{"compound": "tetragonal LiSr2AuO4", "space_group": "P4/mmm", "system": "(001) in-plane biaxial strain of +1%", "method": "r²SCAN", "cell volume per atom [A^3/atom]": 14}